crystal & symmetry & method & average DOS within approximately ±0.2 eV of the Fermi level [states/eV per atom] \\
\hline
Sc$_4$AuNi$_2$Zn & R$\bar{3}$m, no. 166 & LDA & 0.797 \\
Al$_2$Co & I4$_1$/amd, no. 141 & r2SCAN & 0.523 \\